When EtOH adsorbed on amorphous Al2O3 with 7.2 F per nm² (coverage 0.90 per nm², intact) is calculated with RPBE-D3//r2SCAN+rVV10 (remark: not checked against measurements; one small patch, and a learned potential made the glass; the surface is metastable, as it has a lower form), the adsorption energy (negative if bound) is -1.49 eV.
We ran r2SCAN+rVV10//rev-vdW-DF2 on the reaction Al(CH3CH(CH2)CH3)(Me-amd)* → Al(Me-amd)* + CH3CH(CH2)CH3* on Al/Sc-terminated Al3Sc(111) (Me-amd: N,N'-dimethylacetamidinate) (remark: the same calculation in rev-vdW-DF2 missed its lab check) and found that its activation energy from the adsorbed reactant is 1.24 eV.
We ran DD-RSH-CAM on C on Zr's site in HfZrO4 (P21) (an ordered alloy) (remark: a charge may not be stable) and found that its FWHM at 300 K of the luminescence from electron capture by a centre of charge +1 is 0.76 eV.
When Sb on Si's site in 3C-SiC (F-43m) (in the growth that favours it most, with chemical potentials relative to the elements of 0 eV for Sb and -0.59 eV for Si) is calculated with r2SCAN with HSE06 band edges + a hydrogenic model with r2SCAN's band mass (remark: not checked against measurements), the E_f(q = 0, E_F = E_VBM) is 3.60 eV.
We ran PBEsol ΔSCF on r2SCAN+rVV10 geometries on a surface Hf atom (bonded to 6 O, and to O of the adsorbate; 2.3 Å below the adsorbate-free surface's top heavy atom; one of 2 alike) beside intact adsorbed butanal on am-HfO2 with a surface OH concentration of 6.7 per nm² (coverage 0.84 per nm²) (remark: its lab check passed, but had no case like this; one small patch, and a learned potential made the glass; its calibration, in a metal, may not carry over; a bond of the surface opens; less sure for a transition metal in a compound) and found that its Hf 4f7/2 BE (vs. E_vac of the adsorbate-free surface, one-point calibration to experiment) is 20.61 eV.
We ran scalar-relativistic MP2 on the Ru + Ru system (two neutral atoms in free space) (lowest electronic state found, relative to the separate atoms) (remark: not checked against measurements; less sure, as one determinant describes the pair poorly; far from CCSD(T), as second order isn't enough) and found that its pair potential V(r) at r = 1.4 Å is 16.39 eV.
We ran LDA on wurtzite AlN with Dy on 8.33% of the cation sites (stress-free, one quasi-random Al44Dy4N48 cell) and found that its ε_⊥(0) relative to c at fixed strain is 8.76 and its static dielectric tensor component ε_33 at fixed strain is 10.61.
We ran DD-PBE0 + transition-state theory with r2SCAN prefactors on missing oxygen atom in amorphous In-Ga-Zn oxide with In, Ga and Zn in the atomic ratio 2:3:1 (174-atom sample no. 6) (remark: a learned potential made the glass; not checked against measurements; a lower path may be missing) and found that its log10 defect diffusivity (cm²/s), 100 °C, E_F at conduction band minimum, trapping at q = 0 is -31.0, its log10 defect diffusivity (cm²/s), 200 °C, E_F at conduction band minimum, trapping at q = 0 is -24.6, its log10 defect diffusivity (cm²/s), 300 °C, E_F at conduction band minimum, trapping at q = 0 is -20.4 and its log10 defect diffusivity (cm²/s), 400 °C, E_F at conduction band minimum, trapping at q = 0 is -17.4.